Computed values

Calculations on CsK2AsO4 (I-42m) with DFT-HSE06 yield a calculated energy gap of 5.3 eV. With DFT-PBEsol, we obtain for LiAgCdSiSe3Te (P1) a bulk modulus of 42 GPa. Calculations on CaAu5 (F-43m) with DFT-r2SCAN yield a ρ(300 K) of 30 μΩ cm. With PET-MAD-S 1.6 (machine-learned potential), we obtain for TaV3C4 (Pm-3m) a speed of sound (shear waves, polycrystal) of 4.258 km/s and a Debye temperature Θ_D from the average sound velocity of 661.5 K.